Calculated properties

At the MACE-MPA-0 (machine-learned potential) level, B2 AlRh (Pm-3m, cubic) (on the lattice of FeRh) shows a compression modulus of 186 GPa.
At the PBEsol level, Zr3Si3N8 (Pm) shows an electron effective mass m* of 0.91 m0.